First-principles data

ScCu₂ (I4/mmm, #139), Li substitutional on Cu, 1 out of 18 by GGA-PBE -> density of states within about 0.4 eV of the Fermi level 0.418 states/eV per atom